Calculated properties

Formula & Case & Theory & Remark & IR intensity per cell from the dynamic dipole normal to the surface [km/mol] \\
\hline
α-cristobalite SiO2(101) with 4.9 single silanols per nm² & band of the bend of OH bonded to two Hf (mixed with the Hf-O stretch of OH bonded to two Hf; the lower in wavenumber of 2 such; one mode per cell) at the reacting site after the step Hf-O-H* + HfCl4 → Hf-O-HfCl3* + HCl (earlier: HfCl4 binds at O-H and loses Cl as HCl, then H2O replaces the grafted group's Cl with OH, releasing HCl (three times)), 1.6 nm² cell & GGA-PBEsol & not checked against measurements; the product may have lower forms & 75 \\